We ran DFT-HSE06 on a neutral W antisite on the Nb site (site 2 of 3) in tetragonal Nb$_{5}$W$_{3}$ (space group P4/mmm) (32-atom simulation cell) and found that its D(E) averaged from about 0.4 eV below to about 0.4 eV above E$_{F}$ is 0.752 states/eV per atom.
We ran DFT-r2SCAN on Pb incorporated on the Sn sublattice in tetragonal Ta$_{3}$Sn (space group P4/mmm) (on 1 of 8 sublattice sites) and found that its D(E) averaged from about 0.4 eV below to about 0.4 eV above E$_{F}$ is 0.655 states/eV per atom.